DFT results

Within DFT (r2SCAN), MgTaN₂ (magnesium tantalum nitride) (P6₃/mmc) (remark: the magnetic order is undecided) is found to have a net magnetization of 0.2 Bohr magnetons per atom. Tl₃In(SO₄)₄F₄ (P-1) was studied in r²SCAN+rVV10, where its net magnetization equals 0.0 Bohr magnetons per atom. BaTaNiSe₃ (barium tantalum nickel selenide) (Cmcm) was studied in r²SCAN+rVV10, where its net magnetization equals 0.0 Bohr magnetons per atom. InCl (indium(I) chloride) (F-43m) was studied in r²SCAN+rVV10, where its net magnetization equals 0.0 Bohr magnetons per atom.